With transition-state theory on HSE06-D3(BJ)//r²SCAN+rVV10, we obtain for the reaction O-H* + AlH3(NMe3) → O-AlH2(NMe3)* + H2 (AlH3(NMe3) = trihydrido(trimethylamine)aluminium) on methylated amorphous SiO2 (a model of SiOCH), with 2.8 Si-CH3 and 1.4 OH per nm² (1.45 nm² cell, gas at 10 Pa) (remark: r2SCAN+rVV10 missed its lab check on sticking probabilities; one patch of a glass that a learned potential made; the slab may have a lower form) an Arrhenius activation energy of the reaction from the adsorbed state at 250 °C of 0.46 eV, a common logarithm of the forward reaction rate coefficient (per second, from the adsorbed state) at 250 °C of 7.3, a log kb (base 10, backward reaction, s⁻¹) at 250 °C of -5.8 and a log10 of the reactive uptake coefficient at 250 °C of -2.0. Calculations on the reaction O-H* + Hf(NMe2)4 → O-Hf(NMe2)3* + HNMe2 (Hf(NMe2)4 = tetrakis(dimethylamido)hafnium) at a full inhibitor layer of methanesulfonic acid (bound by MeSO3H + OH* → CH3SO3* + H2O; 4.2 per nm²) on amorphous HfO2 with 6.7 OH per nm² (1.19 nm² cell, gas at 10 Pa) with transition-state theory on ωB97M-V//r²SCAN+rVV10 (remark: not checked against measurements; a surface atom is drawn up, over an unknown barrier; from a constrained structure, not a true saddle; one patch of a glass that a learned potential made; the top may be a constrained point on the way into the layer; with estimated vibrations) yield an Arrhenius activation energy of the reaction from the adsorbed state at 250 °C of 1.45 eV, a common logarithm of the forward reaction rate coefficient (per second, from the adsorbed state) at 250 °C of -0.9 and a log10 of the reactive uptake coefficient at 250 °C of -17.4.